Relaxed structures from a DFT study of an In vacancy near the interface of Al2O3 on In-terminated InP(001)

They can include metastable forms and reference structures, such as a clean host or a free molecule. Learned potentials proposed many of the starting structures, and made any amorphous part.

A periodic cell (Al58H2In55O98P48, charge -1), relaxed in r2SCAN:
261
Lattice="11.8136 0 0 0 11.8136 0 0.3338 0.4991 31.6408" pbc="T T T"
In 6.428 5.707 0.024
In 0.487 0.149 0.083
O 7.816 10.81 0.135
In 8.957 3.052 0.174
In 11.461 6.301 0.191
In 2.732 3.308 0.259
In 6.005 0.029 0.442
In 8.877 9.21 0.939
In 2.89 9.091 1.017
P 4.481 4.761 1.576
P 7.351 1.78 1.709
P 10.247 4.653 1.731
P 7.275 7.46 1.809
P 10.592 10.8 1.843
P 1.509 1.719 1.858
P 1.302 7.427 1.877
P 4.478 10.656 2.081
In 8.911 0.313 3.207
In 11.789 3.212 3.229
In 5.828 3.262 3.188
In 3.01 6.072 3.248
In 8.801 6.073 3.329
In 11.8 9.158 3.335
In 5.908 8.977 3.378
In 2.904 0.341 3.476
P 1.505 4.634 4.736
P 10.304 7.642 4.738
P 7.433 10.572 4.671
P 4.47 1.801 4.836
P 10.313 1.773 4.756
P 7.332 4.583 4.8
P 4.356 7.589 4.813
P 1.429 10.6 4.888
In 5.934 0.183 6.202
In 11.839 6.176 6.184
In 8.817 9.103 6.232
In 11.742 0.333 6.329
In 8.876 3.164 6.312
In 5.876 6.099 6.252
In 2.922 9.108 6.307
In 2.885 3.182 6.354
P 10.35 4.735 7.638
P 7.353 7.616 7.683
P 4.396 10.623 7.716
P 7.51 1.471 7.808
P 4.469 4.618 7.761
P 1.43 7.657 7.75
P 10.126 10.689 7.813
P 1.326 1.806 7.865
P 8.891 0.238 9.146
In 5.919 9.141 9.134
In 2.882 0.281 9.211
In 8.853 6.127 9.15
In 2.997 6.172 9.199
In 6.025 3.163 9.252
In 11.776 9.181 9.256
In 11.479 3.228 9.433
P 7.567 10.696 10.396
P 4.46 1.714 10.636
P 1.506 4.701 10.612
P 10.378 7.577 10.641
P 7.628 4.511 10.688
P 4.521 7.638 10.65
P 1.349 10.722 10.735
In 9.645 2.788 11.754
In 6.11 0.352 12.041
In 2.938 9.141 12.037
In 2.974 3.234 12.084
In 6.077 6.069 12.06
In 8.968 9.138 12.057
In 11.519 0.471 12.215
In 11.915 6.144 12.169
P 7.678 1.84 13.395
P 4.572 10.567 13.371
P 4.537 4.647 13.536
P 7.527 7.596 13.545
P 1.54 1.762 13.584
P 10.455 4.572 13.553
P 1.571 7.659 13.623
P 10.358 10.489 13.682
In 3.116 0.244 14.842
In 6.054 3.139 14.94
In 6.02 9.15 14.908
In 8.899 0.291 15.018
In 3.065 6.106 15.01
In 8.994 6.031 15.058
In 11.796 8.983 15.142
In 11.911 3.209 15.151
P 1.471 10.739 16.322
P 4.716 1.48 16.395
P 4.648 7.582 16.415
P 7.29 10.745 16.445
P 10.432 1.638 16.611
P 7.467 4.56 16.573
P 1.627 4.705 16.58
P 10.498 7.383 16.725
In 2.993 9.104 17.427
In 8.833 9.09 17.502
In 3.084 2.91 17.608
In 6.359 6.402 17.923
In 0.349 0.425 18.129
In 8.867 2.966 18.12
O 1.504 7.937 18.345
In 6.053 0.339 18.417
In 0.475 6.145 18.422
O 7.315 8.083 18.584
O 1.53 2.018 18.756
O 7.78 1.391 19.127
O 4.439 3.292 19.143
H 9.585 4.028 19.285
O 2.676 10.13 19.297
O 8.622 10.215 19.334
O 4.318 0.658 19.745
O 3.358 5.969 19.659
Al 1.31 8.984 19.728
O 5.624 10.215 19.804
O 0.681 4.581 19.894
O 6.059 5.804 19.944
Al 7.135 9.273 19.892
Al 4.582 4.803 19.975
O 11.416 9.329 19.987
O 11.53 11.775 20.066
Al 1.11 2.903 20.21
Al 10.09 10.639 20.297
Al 3.973 10.821 20.307
O 11.709 6.935 20.63
Al 4.361 2.212 20.721
Al 7.943 1.406 20.933
O 11.402 2.45 21.003
O 6.23 2.161 21.114
Al 3.056 6.786 21.13
O 2.244 8.31 21.092
O 2.574 2.91 21.215
O 9.511 0.438 21.316
Al 0.414 5.478 21.379
O 7.139 8.215 21.369
Al 6.173 6.698 21.512
Al 10.944 8.325 21.491
O 4.729 4.003 21.572
O 9.548 9.54 21.599
O 8.51 3.044 21.691
Al 11.361 0.767 21.755
O 3.161 10.632 21.982
Al 10.237 3.237 22.124
Al 6.668 3.661 22.108
O 2.081 5.627 22.126
O 4.511 6.892 22.128
O 7.282 11.944 22.128
O 4.248 1.162 22.334
O 10.89 4.873 22.388
O 1.211 0.886 22.541
O 6.887 5.428 22.541
Al 3.036 4.052 22.577
O 9.83 7.377 22.631
Al 2.133 9.24 22.616
Al 8.439 8.56 22.668
O 0.313 9.042 22.678
Al 5.926 1.059 22.792
Al 8.927 11.507 22.993
Al 2.829 12.122 22.985
O 10.821 11.458 23.196
O 10.935 2.309 23.464
O 6.463 2.665 23.561
Al 10.204 6 23.634
O 1.576 3.703 23.759
O 2.852 8.087 23.784
Al 0.981 2.021 23.947
O 4.111 4.729 23.865
O 8.507 9.975 23.852
Al 3.78 6.544 23.955
O 7.566 7.699 24.017
Al 11.738 10.213 23.974
O 8.78 1.096 24.155
Al 7.18 6.007 24.237
O 1.753 10.318 24.237
O 8.883 5.184 24.445
O 2.749 1.212 24.538
O 6.099 0.423 24.576
O 11.669 6.34 24.597
Al 7.276 1.728 24.79
Al 1.135 5.079 24.863
O 5.268 6.829 24.859
Al 10.236 1.638 25.103
Al 2.362 8.956 25.249
Al 8.132 8.953 25.283
O 12.02 1.407 25.415
Al 4.985 4.553 25.389
O 6.727 4.758 25.418
O 2.569 5.933 25.383
O 10.954 9.56 25.41
O 6.317 9.563 25.582
O 9.4 7.588 25.761
Al 8.454 4.126 25.902
Al 11.319 7.753 25.871
O 10.152 3.315 25.99
Al 5.369 8.156 26.046
Al 3.644 1.389 26.059
O 4.561 2.961 26.133
Al 6.036 11.242 26.051
O 7.763 2.491 26.243
O 1.202 8.304 26.382
O 3.691 8.734 26.369
O 9.685 0.465 26.506
O 0.995 4.268 26.454
O 4.522 11.807 26.741
O 8.545 9.724 26.894
Al 10.227 10.514 26.883
Al 0.712 0.967 27.003
O 4.46 5.322 27.017
Al 2.577 5.08 27.143
O 11.056 6.532 27.207
Al 9.291 6.644 27.243
O 12.029 11.163 27.244
O 2.351 1.438 27.311
Al 11.368 3.587 27.251
O 6.517 7.456 27.254
O 8.604 5.049 27.443
O 6.89 12.079 27.412
Al 8.376 1.286 27.598
Al 2.56 8.078 27.755
Al 4.776 3.638 27.896
O 11.501 1.989 28.054
O 1.888 6.417 28.112
Al 5.514 6.325 28.277
Al 7.619 8.864 28.253
O 3.035 3.79 28.377
O 10.773 9.426 28.428
Al 5.343 12.155 28.533
O 4.849 2.065 28.625
Al 12.05 6.136 28.573
O 4.113 7.54 28.561
O 6.047 9.685 28.635
O 6.122 4.624 28.651
O 8.804 7.476 28.663
O 8.529 2.682 28.757
O 11.638 4.43 28.831
Al 0.375 10.362 28.782
Al 3.029 1.921 28.946
Al 7.851 4.26 28.917
O 1.967 9.516 28.862
O 9.168 12.133 29.064
O 3.645 11.941 29.34
Al 10.626 1.223 29.428
Al 5.137 8.553 29.587
Al 9.97 8.404 29.686
O 11.445 7.12 29.823
O 8.438 9.548 29.762
O 6.087 7.09 29.944
O 11.764 11.712 29.902
Al 2.987 10.499 29.981
Al 7.997 11.209 30.014
O 6.399 12.03 30.026
O 1.707 2.157 30.156
Al 0.535 3.498 30.192
O 8.097 4.836 30.624
O 10.878 2.487 30.738
O 4.138 9.375 30.735
H 4.247 2.991 30.897
O 1.246 4.742 31.218
O 10.313 8.431 31.444
O 2.071 10.837 31.434

A periodic cell (Al58H2In55O98P48, charge -1, net moment 2 μB), relaxed in r2SCAN:
261
Lattice="11.8136 0 0 0 11.8136 0 0.3338 0.4991 31.6408" pbc="T T T"
In 6.452 5.723 0.013
In 0.508 0.14 0.086
O 7.887 10.846 0.115
In 8.985 3.061 0.158
In 2.761 3.318 0.241
In 11.491 6.315 0.176
In 6.064 0.044 0.436
In 8.927 9.239 0.934
In 2.935 9.095 1.014
P 4.521 4.762 1.562
P 7.411 1.785 1.709
P 10.285 4.658 1.705
P 1.548 1.723 1.836
P 7.313 7.492 1.78
P 1.348 7.421 1.855
P 10.646 10.794 1.875
P 4.545 10.65 2.053
In 8.965 0.32 3.23
In 11.824 3.21 3.206
In 5.898 3.282 3.169
In 3.06 6.082 3.234
In 8.847 6.101 3.279
In 0.045 9.127 3.344
In 2.972 0.341 3.422
In 5.974 9.001 3.39
P 1.546 4.633 4.702
P 10.356 7.599 4.738
P 7.502 10.578 4.697
P 4.551 1.786 4.774
P 10.368 1.795 4.762
P 7.383 4.643 4.764
P 4.415 7.593 4.795
P 1.538 10.577 4.83
In 6.011 0.214 6.227
In 3.001 3.196 6.249
In 0.069 6.133 6.196
In 11.826 0.289 6.254
In 8.903 3.214 6.282
In 5.945 6.141 6.259
In 3.006 9.113 6.305
In 8.908 9.103 6.252
P 1.519 1.74 7.713
P 7.435 1.718 7.72
P 4.474 4.664 7.72
P 10.418 4.682 7.703
P 1.502 7.621 7.711
P 7.408 7.642 7.703
P 4.519 10.577 7.715
P 10.384 10.576 7.704
In 3.008 0.246 9.16
In 5.968 3.187 9.213
In 2.996 6.148 9.192
In 8.922 6.169 9.15
In 11.834 9.113 9.208
In 11.795 3.135 9.259
In 6.028 9.168 9.27
P 10.224 1.548 10.429
P 7.625 10.734 10.424
P 1.5 4.688 10.639
P 7.462 4.689 10.64
P 4.499 7.609 10.638
P 1.506 10.602 10.643
P 4.479 1.711 10.656
P 10.377 7.621 10.672
In 6.09 0.202 11.991
In 11.756 0.304 12.042
In 9.004 3.129 11.99
In 8.836 9.178 12.021
In 2.981 3.209 12.089
In 5.995 6.156 12.137
In 2.972 9.074 12.059
In 11.851 6.141 12.156
P 4.498 10.562 13.427
P 1.47 1.769 13.55
P 7.471 1.767 13.519
P 10.381 4.622 13.603
P 4.484 4.657 13.573
P 1.516 7.647 13.619
P 7.507 7.618 13.61
P 10.339 10.564 13.572
In 3.031 0.246 14.846
In 5.984 9.175 14.936
In 8.912 0.3 15.022
In 5.954 3.159 15.029
In 3.002 6.121 15.031
In 11.837 3.189 15.142
In 8.944 6.077 15.125
In 11.749 9.052 15.078
P 1.414 10.745 16.341
P 4.625 1.468 16.419
P 4.608 7.59 16.426
P 7.279 10.77 16.448
P 10.395 1.646 16.64
P 7.423 4.571 16.613
P 1.559 4.696 16.575
P 10.485 7.451 16.711
In 2.957 9.118 17.424
In 8.807 9.117 17.518
In 3.035 2.927 17.629
In 6.317 6.426 17.94
In 8.828 2.984 18.143
In 0.317 0.427 18.151
In 6.028 0.343 18.42
In 0.451 6.159 18.426
O 1.485 7.941 18.352
O 7.292 8.098 18.593
O 1.496 2.02 18.772
O 7.753 1.398 19.135
O 4.415 3.299 19.145
H 9.58 4.043 19.291
O 2.65 10.142 19.297
O 8.597 10.231 19.352
O 3.341 5.973 19.66
Al 1.29 8.991 19.731
O 4.299 0.664 19.75
O 5.601 10.222 19.805
O 0.662 4.589 19.895
Al 7.112 9.285 19.905
Al 4.566 4.808 19.981
O 6.041 5.811 19.956
O 11.395 9.336 19.987
O 11.511 11.781 20.086
Al 1.085 2.911 20.221
Al 10.071 10.649 20.31
Al 3.951 10.827 20.308
O 11.688 6.939 20.623
Al 4.341 2.217 20.728
Al 7.922 1.409 20.942
O 11.377 2.459 21.004
O 6.211 2.167 21.121
Al 3.04 6.789 21.132
O 2.228 8.314 21.091
O 2.555 2.917 21.218
O 9.49 0.446 21.327
Al 0.395 5.485 21.38
O 7.12 8.224 21.378
Al 6.156 6.705 21.523
Al 10.928 8.331 21.491
O 4.71 4.007 21.577
O 9.534 9.545 21.606
O 8.489 3.05 21.696
Al 11.339 0.782 21.776
O 3.146 10.633 21.981
Al 10.217 3.245 22.128
Al 6.65 3.667 22.115
O 2.062 5.632 22.126
O 4.493 6.894 22.131
O 7.261 11.946 22.132
O 4.229 1.165 22.338
O 10.874 4.878 22.392
O 1.199 0.89 22.544
O 6.87 5.433 22.548
Al 3.021 4.058 22.579
O 9.819 7.381 22.631
Al 2.121 9.241 22.616
Al 8.428 8.564 22.673
O 0.301 9.048 22.675
Al 5.906 1.062 22.798
Al 8.908 11.512 23
Al 2.814 12.119 22.99
O 10.804 11.462 23.206
O 10.925 2.303 23.456
O 6.441 2.67 23.568
Al 10.191 6.009 23.64
O 1.565 3.708 23.761
O 2.841 8.089 23.784
O 4.099 4.729 23.868
O 8.496 9.979 23.856
Al 0.978 2.024 23.95
Al 3.773 6.547 23.965
O 7.564 7.701 24.021
Al 11.727 10.216 23.974
O 8.763 1.107 24.152
Al 7.162 6.014 24.245
O 1.744 10.322 24.234
O 8.872 5.188 24.446
O 2.74 1.208 24.541
O 6.087 0.426 24.578
O 11.663 6.345 24.594
Al 7.26 1.733 24.795
Al 1.128 5.086 24.864
O 5.269 6.839 24.851
Al 10.228 1.635 25.098
Al 2.356 8.961 25.249
Al 8.13 8.953 25.286
O 12.015 1.412 25.413
Al 4.982 4.527 25.383
O 6.72 4.755 25.418
O 2.562 5.94 25.383
O 10.95 9.559 25.409
O 6.317 9.563 25.58
O 9.399 7.587 25.761
Al 8.451 4.128 25.9
Al 11.316 7.754 25.872
O 10.149 3.315 25.986
Al 5.367 8.159 26.046
Al 3.646 1.374 26.058
O 4.566 2.942 26.129
Al 6.038 11.239 26.051
O 7.76 2.494 26.245
O 0.995 4.266 26.45
O 1.199 8.305 26.382
O 3.688 8.736 26.364
O 9.684 0.463 26.491
O 4.523 11.795 26.742
O 8.546 9.724 26.894
Al 10.226 10.516 26.882
Al 0.715 0.964 26.996
O 4.46 5.308 27.004
Al 2.579 5.074 27.14
Al 11.368 3.582 27.246
O 11.056 6.525 27.202
Al 9.291 6.641 27.242
O 6.523 7.45 27.243
O 12.029 11.162 27.24
O 2.354 1.425 27.309
O 8.603 5.047 27.442
O 6.896 12.078 27.405
Al 8.381 1.286 27.593
Al 2.561 8.073 27.75
Al 4.779 3.628 27.892
O 11.505 1.984 28.047
O 1.89 6.412 28.109
Al 5.52 6.317 28.264
Al 7.622 8.863 28.252
O 3.038 3.78 28.368
O 10.777 9.423 28.419
O 4.12 7.53 28.545
Al 5.355 12.143 28.535
O 4.857 2.055 28.622
O 6.122 4.617 28.644
Al 12.051 6.127 28.566
O 6.045 9.683 28.617
O 8.808 7.476 28.661
O 8.525 2.676 28.758
O 11.645 4.422 28.826
Al 0.38 10.357 28.775
Al 3.038 1.907 28.942
Al 7.852 4.256 28.914
O 1.971 9.51 28.858
O 9.192 12.128 29.041
O 3.658 11.93 29.338
Al 10.647 1.216 29.427
Al 5.142 8.546 29.57
Al 9.978 8.404 29.681
O 11.44 7.109 29.813
O 8.441 9.546 29.757
O 6.097 7.088 29.927
O 11.778 11.702 29.904
Al 2.995 10.49 29.978
Al 8.027 11.214 30.004
O 6.424 12.021 30.021
O 1.718 2.145 30.148
Al 0.555 3.492 30.184
O 8.109 4.84 30.615
O 10.897 2.483 30.73
O 4.146 9.361 30.72
H 4.269 3.008 30.869
O 1.275 4.741 31.197
O 10.357 8.463 31.43
O 2.095 10.832 31.439

A periodic cell (Al58H2In55O98P48, charge -2, net moment 1 μB), relaxed in r2SCAN:
261
Lattice="11.8136 0 0 0 11.8136 0 0.3338 0.4991 31.6408" pbc="T T T"
In 6.439 5.746 0.026
In 0.479 0.148 0.1
O 7.866 10.855 0.123
In 8.966 3.089 0.196
In 11.463 6.339 0.197
In 2.735 3.339 0.269
In 6.044 0.057 0.456
In 2.915 9.115 1.031
In 8.912 9.257 0.959
P 4.486 4.802 1.555
P 7.383 1.804 1.731
P 10.257 4.695 1.741
P 1.49 1.743 1.84
P 7.287 7.524 1.791
P 1.316 7.455 1.88
P 10.626 10.814 1.892
P 4.504 10.685 2.081
In 11.776 3.215 3.25
In 5.844 3.313 3.178
In 8.95 0.341 3.262
In 3.022 6.1 3.257
In 8.819 6.158 3.325
In 5.956 9.039 3.413
In 11.831 9.159 3.391
In 2.888 0.362 3.454
P 1.502 4.652 4.72
P 7.346 4.672 4.749
P 7.463 10.629 4.727
P 4.449 1.839 4.759
P 10.322 1.81 4.817
P 4.384 7.627 4.797
P 10.32 7.67 4.805
P 1.46 10.624 4.914
In 5.988 0.376 6.21
In 5.902 6.146 6.248
In 11.835 6.134 6.226
In 2.92 3.214 6.312
In 8.762 3.188 6.32
In 2.986 9.141 6.324
In 8.872 9.198 6.326
In 11.745 0.326 6.39
P 10.373 4.646 7.689
P 4.46 4.672 7.729
P 1.513 7.604 7.71
P 7.423 7.617 7.697
P 4.526 10.638 7.685
P 7.514 1.578 7.783
P 1.44 1.775 7.839
P 10.282 10.655 7.988
In 6.033 3.14 9.084
In 3.001 0.245 9.185
In 8.924 6.124 9.164
In 3.031 6.167 9.202
In 11.886 9.07 9.217
In 6.059 9.196 9.153
In 11.582 3.095 9.436
P 9.475 11.885 9.742
P 4.525 1.721 10.617
P 7.56 4.543 10.624
P 1.52 4.681 10.613
P 4.606 7.633 10.629
P 7.749 10.638 10.56
P 10.424 7.561 10.674
P 1.512 10.591 10.66
In 9.369 2.93 11.767
In 11.426 11.996 11.821
In 6.158 0.319 12.009
In 3.026 9.071 12.044
In 2.955 3.154 12.056
In 6.062 6.04 12.079
In 11.921 6.109 12.172
In 8.936 9.004 12.15
P 1.364 1.656 13.393
P 4.579 10.575 13.375
P 7.633 1.819 13.459
P 4.497 4.601 13.528
P 10.416 4.583 13.567
P 7.485 7.518 13.638
P 1.581 7.641 13.619
P 10.35 10.481 13.651
In 3.007 0.245 14.737
In 5.995 9.152 14.924
In 8.917 0.271 15.017
In 6.002 3.122 14.968
In 3.048 6.077 15.005
In 11.881 3.132 15.063
In 8.982 6.001 15.115
In 11.808 8.998 15.114
P 1.466 10.732 16.325
P 4.628 1.437 16.354
P 4.627 7.563 16.42
P 7.29 10.74 16.448
P 1.587 4.648 16.532
P 10.425 1.62 16.616
P 7.436 4.527 16.605
P 10.502 7.398 16.72
In 2.981 9.095 17.425
In 8.828 9.086 17.509
In 3.058 2.892 17.6
In 6.345 6.397 17.922
In 0.34 0.411 18.13
In 8.852 2.946 18.118
O 1.5 7.913 18.346
In 6.022 0.331 18.387
In 0.474 6.118 18.376
O 7.31 8.072 18.588
O 1.515 2.005 18.767
O 7.749 1.379 19.123
O 4.418 3.281 19.137
H 9.59 3.992 19.287
O 2.649 10.119 19.298
O 8.603 10.211 19.343
O 4.306 0.647 19.744
O 3.345 5.959 19.656
Al 1.289 8.959 19.724
O 5.597 10.192 19.801
O 0.667 4.582 19.884
O 6.045 5.798 19.947
Al 7.115 9.267 19.889
Al 4.57 4.793 19.968
O 11.399 9.326 19.981
O 11.514 11.772 20.071
Al 1.095 2.903 20.208
Al 10.075 10.637 20.296
Al 3.953 10.809 20.3
O 11.704 6.944 20.637
Al 4.344 2.203 20.717
Al 7.921 1.4 20.927
O 11.388 2.451 21.003
O 6.212 2.159 21.114
Al 3.044 6.779 21.125
O 2.235 8.304 21.092
O 2.558 2.909 21.215
O 9.494 0.44 21.315
Al 0.4 5.481 21.368
O 7.126 8.212 21.37
Al 6.158 6.695 21.511
Al 10.933 8.326 21.492
O 4.713 4 21.569
O 9.539 9.543 21.605
O 8.492 3.042 21.688
Al 11.347 0.767 21.754
O 3.147 10.63 21.98
Al 10.221 3.237 22.12
Al 6.652 3.66 22.105
O 2.067 5.623 22.121
O 4.496 6.891 22.126
O 7.265 11.942 22.127
O 4.232 1.16 22.334
O 10.876 4.873 22.381
O 1.198 0.885 22.542
O 6.873 5.427 22.542
Al 3.025 4.051 22.574
O 9.817 7.378 22.631
Al 2.122 9.238 22.611
Al 8.427 8.561 22.667
O 0.303 9.048 22.676
Al 5.91 1.059 22.791
Al 8.913 11.509 22.99
Al 2.815 12.118 22.987
O 10.807 11.461 23.195
O 10.923 2.314 23.462
O 6.446 2.667 23.559
Al 10.193 6 23.63
O 1.566 3.704 23.759
O 2.84 8.089 23.783
Al 0.97 2.022 23.946
O 4.1 4.729 23.863
O 8.494 9.977 23.85
Al 3.769 6.545 23.955
O 7.557 7.701 24.017
Al 11.728 10.218 23.972
O 8.768 1.102 24.147
Al 7.166 6.01 24.237
O 1.744 10.322 24.234
O 8.872 5.188 24.442
O 2.738 1.212 24.538
O 6.089 0.424 24.575
O 11.657 6.34 24.595
Al 7.264 1.73 24.785
Al 1.125 5.082 24.862
O 5.258 6.838 24.853
Al 10.224 1.642 25.1
Al 2.351 8.96 25.247
Al 8.121 8.957 25.282
O 12.01 1.41 25.412
Al 4.974 4.548 25.388
O 6.716 4.761 25.416
O 2.558 5.938 25.379
O 10.945 9.564 25.408
O 6.305 9.567 25.576
O 9.391 7.593 25.762
Al 8.446 4.132 25.904
Al 11.308 7.756 25.871
O 10.144 3.322 25.988
Al 5.358 8.162 26.044
Al 3.636 1.388 26.06
O 4.555 2.959 26.13
Al 6.027 11.245 26.052
O 7.757 2.495 26.234
O 1.191 8.308 26.378
O 3.679 8.739 26.366
O 9.674 0.468 26.493
O 0.988 4.27 26.451
O 4.513 11.806 26.737
O 8.533 9.732 26.887
Al 10.218 10.521 26.882
Al 0.703 0.972 27.002
O 4.451 5.324 27.01
Al 2.568 5.083 27.144
O 11.048 6.536 27.209
Al 9.282 6.652 27.247
O 6.51 7.459 27.245
O 12.021 11.169 27.243
O 2.343 1.44 27.31
Al 11.36 3.592 27.252
O 8.593 5.058 27.443
O 6.884 12.086 27.407
Al 8.369 1.293 27.594
Al 2.549 8.083 27.756
Al 4.769 3.639 27.896
O 11.487 1.991 28.046
O 1.876 6.422 28.11
Al 7.604 8.877 28.25
Al 5.509 6.331 28.274
O 3.03 3.793 28.369
O 10.762 9.435 28.421
Al 5.342 12.151 28.541
O 4.843 2.064 28.621
O 6.112 4.63 28.648
Al 12.038 6.14 28.58
O 4.104 7.541 28.555
O 6.022 9.695 28.61
O 8.506 2.689 28.746
O 8.794 7.491 28.661
O 11.633 4.433 28.828
Al 0.364 10.37 28.784
Al 3.022 1.923 28.949
Al 7.843 4.269 28.923
O 1.956 9.521 28.862
O 9.174 12.145 29.049
O 3.641 11.94 29.336
Al 10.628 1.234 29.436
Al 5.127 8.562 29.578
Al 9.957 8.422 29.686
O 8.42 9.565 29.749
O 11.421 7.122 29.824
O 6.09 7.107 29.929
O 11.756 11.715 29.908
Al 2.979 10.503 29.986
Al 8.01 11.23 30.015
O 6.404 12.03 30.031
O 1.691 2.155 30.139
Al 0.534 3.506 30.197
O 8.097 4.855 30.621
O 10.869 2.505 30.734
O 4.132 9.377 30.729
H 4.22 3.007 30.882
O 1.252 4.76 31.2
O 10.334 8.489 31.432
O 2.075 10.846 31.441
